Simulation summary

rMS-RPBEl gives intermetallic CaV2Ga4(101) surface in I4/mmm (8.1 Å film) a work function φ of 4.45 eV.
HSE gives MnNa2SiSe4 in P-4 a calculated maximum bandgap in the neighbourhood of the Fermi energy of 3.072 eV, a calculated gap between the highest occupied and lowest unoccupied levels of 3.072 eV and a largest local magnetic moment (spin contribution) of 4.498 μ_B.
r²SCAN predicts that Ir substituting for Co in Ti2Rh2CoCuAl2 in P-4m2 (1 in 4) has a near-Fermi-level density of states (DOS, window half-width ≈ 0.4 eV) of 0.446 states/eV per atom, a spin polarization near the Fermi level of 25.68 %, a net spin magnetization integrated over the cell of 5.188 μ_B and a largest local magnetic moment (spin contribution) of 1.627 μ_B.
mBEEF gives a neutral La-on-Sn antisite in La5AgSn2 in I4/mmm (32-atom cell, from the pure elements) (remark: doubtful: it includes the strain energy of another functional's geometry) a defect formation enthalpy ΔHf of 2.36 eV.
optB88-vdW gives the neutral Se self-interstitial in HfTaSe (hafnium tantalum selenide) in P4/nmm (24-atom cell, from the pure elements) (remark: doubtful: it includes the strain energy of another functional's geometry) a defect formation enthalpy ΔHf of 2.95 eV.
GGA-PBEsol predicts that vanadium substituting for Fe in CaFeGaO4 (calcium iron gallium oxide) in Cmcm (1 in 6) (remark: doubtful: the moment doesn't fit the electron count, so bands are partly filled on this k-mesh) has a net spin magnetization integrated over the cell of 3.836 μ_B and a largest local magnetic moment (spin contribution) of 3.567 μ_B.
HISS gives a two-dimensional structure of SnTeS4 a CBM depth below vacuum of 5.03 eV.
r²SCAN gives the (010) surface plane of TiVO4 (titanium vanadium oxide) in Imm2 (3.8 Å film) (remark: doubtful) a net magnetic moment μ of 0.17 μB/atom.